Calculated properties

amorphous In-Zn oxide (In:Zn = 1:5), Zn atom (bonded to 3 O; to 4 O without the defect; 3.43 Å from the defect) at an O vacancy holding one H (charge -1; as H on metal; the missing O was bonded to 4 Zn; nearest metals Zn at 1.8 Å, Zn at 1.9 Å, Zn at 2.2 Å, Zn at 2.8 Å and Zn at 3.4 Å)
functional: r2SCAN meta-GGA
remark: such values missed their lab check; a learned potential made the glass; it may ionize in a larger cell; metals trap two of the electrons, and in HSE06 such forms are almost never as stable as charge +1; the sign means little, as η is near 1
quadrupole coupling C_Q of ⁶⁷Zn: 16.5 MHz
field-gradient asymmetry η: 0.90

amorphous form of InGaZnO$_4$, Zn atom (bonded to 4 O; to 5 O without the defect; 2.50 Å from the defect) at an O vacancy holding one H (charge -1; as H on metal; the missing O was bonded to 2 In, 1 Ga and 1 Zn; nearest metals In at 1.6 Å, In at 2.0 Å, Zn at 2.2 Å, Ga at 3.3 Å and Ga at 3.4 Å)
functional: r2SCAN meta-GGA
remark: such values missed their lab check; a learned potential made the glass; metals trap two of the electrons, and in HSE06 such forms are almost never as stable as charge +1
quadrupole coupling C_Q of ⁶⁷Zn: 35.6 MHz
field-gradient asymmetry η: 0.56

a-GaZnO (Ga:Zn = 2:1), Zn atom (bonded to 5 O; 2.98 Å from the defect) at an O vacancy holding one H (charge +1; as H on metal; the missing O was bonded to 3 Ga; nearest metals Ga at 1.8 Å, Ga at 2.0 Å, Ga at 2.3 Å, Zn at 3.2 Å and Ga at 3.3 Å)
functional: LAK on r²SCAN geometries
remark: such values missed their lab check; a learned potential made the glass
quadrupole coupling C_Q of ⁶⁷Zn: -17.9 MHz

amorphous oxide with a metal composition of In:Ga:Zn = 1:1:2, Zn atom (bonded to 4 O; 3.62 Å from the defect) at an O vacancy (charge 0; the missing O was bonded to 2 In and 2 Zn; nearest metals Zn at 1.7 Å, In at 2.0 Å, In at 2.1 Å, Zn at 2.4 Å and In at 3.2 Å)
functional: LAK on r²SCAN geometries
remark: such values missed their lab check; a learned potential made the glass; the sign means little, as η is near 1
quadrupole coupling C_Q of ⁶⁷Zn: -17.6 MHz

amorphous In-Ga-Zn oxide (In:Ga:Zn = 10:1:1), Zn atom (bonded to 4 O; 3.91 Å from the defect) at an O vacancy holding one H (charge -1; as H on metal; the missing O was bonded to 2 In and 1 Ga; nearest metals Ga at 2.0 Å, In at 2.7 Å, In at 3.0 Å, In at 3.1 Å and In at 3.4 Å)
functional: LAK on r²SCAN geometries
remark: such values missed their lab check; a learned potential made the glass; it may ionize in a larger cell; metals trap two of the electrons, and in HSE06 such forms are almost never as stable as charge +1; includes a lasting rearrangement of the glass
quadrupole coupling C_Q of ⁶⁷Zn: 12.3 MHz

amorphous oxide with a metal composition of In:Ga:Zn = 1:1:4, Zn atom (bonded to 3 O; to 4 O without the defect; 2.46 Å from the defect) at an O vacancy (charge +2; the missing O was bonded to 1 In and 3 Zn; nearest metals In at 2.0 Å, Zn at 2.4 Å, Zn at 2.4 Å, Zn at 2.5 Å and Zn at 3.1 Å)
functional: HSE06 on r²SCAN geometries
remark: such values missed their lab check; a learned potential made the glass
quadrupole coupling C_Q of ⁶⁷Zn: 52.9 MHz

a-GaZnO (Ga:Zn = 1:2), Zn atom (bonded to 4 O and 1 H; to 4 O without the defect; 1.72 Å from the defect) at interstitial H (charge -1; as H on metal; nearest metals Zn at 1.7 Å, Zn at 1.7 Å, Zn at 2.6 Å, Ga at 2.6 Å and Zn at 3.4 Å)
functional: LAK on r²SCAN geometries
remark: such values missed their lab check; a learned potential made the glass; usually not the lowest form at this charge
quadrupole coupling C_Q of ⁶⁷Zn: 15.6 MHz

amorphous oxide with a metal composition of In:Ga:Zn = 2:1:3, Zn atom (bonded to 5 O; 2.94 Å from the defect) at interstitial H (charge +1; as a hydroxyl; nearest metals Zn at 2.5 Å, In at 2.7 Å, In at 2.7 Å, In at 2.7 Å and Zn at 2.9 Å)
functional: r2SCAN meta-GGA
remark: such values missed their lab check; a learned potential made the glass; includes a lasting rearrangement of the glass
quadrupole coupling C_Q of ⁶⁷Zn: 13.9 MHz
field-gradient asymmetry η: 0.71